Mg2PtSi (10-10) (space group #194) (film 7.4 angstroms in thickness) was studied in DFT-LDA, where its surface energy equals 1.63 J/m2.
A slab model of the (100) surface of CaCO (thickness ~9 Å, Ge replacing the outermost C atoms) was studied in DFT (PBEsol), where its work function equals 4.04 eV.
Within HSE06@PBE, a neutral oxygen-site vacancy (V_O) (site 1 of 2) in Na2BiNbO6 (space group #146) (30-atom simulation cell) (remark: doubtful) is found to have a theoretical widest gap near the Fermi level of 2.100 eV.
Within PET-OMat-S (machine-learned potential), ZrTiSi2 (space group #31) is found to have a volume of 16.4 Å³/atom.
Carbon replacing nitrogen (C_N) (next to 3 V) in Al3V3N8 (space group #174) (doped with 6.25% carbon) was studied in DFT (PBEsol), where its lattice constant a equals 8.063 Å, its lattice constant c equals 3.102 Å, its mean distance from the doped site to its 3 nearest neighbours equals 1.910 Å and its change in volume per atom equals 0.566 %.
strontium nitride fluoride (11-20) (space group #166) (film 5.7 angstroms in thickness) was studied in DFT (PBE), where its surface energy equals 1.00 J/m2.
IrWO5 (space group #6) was studied in DFT (PBE), where its net moment equals 0.00 μB/atom.
Within DFT-LDA, Na3Pb2 (space group #12) is found to have a lattice constant a of 15.21 Å, a lattice constant b of 5.290 Å, a lattice constant c of 3.549 Å, a density of 5.620 g/cm³, a mean distance to the nearest neighbour of 3.256 Å and a β of the conventional cell of 90.13 °.